DFT results

AuSb3 (R-3m) was studied in r2SCAN with the coupling to phonons, where its electronic specific heat coefficient γ calculated with r2SCAN equals 9.01 mJ/(mol K²).